Calculated properties

compound	space group	system	theory	E_vac − E_F [eV]
Sc5GeS4	I4/m	(1 1 0)-oriented surface, 11.7 Å thick layer	r2SCAN	2.6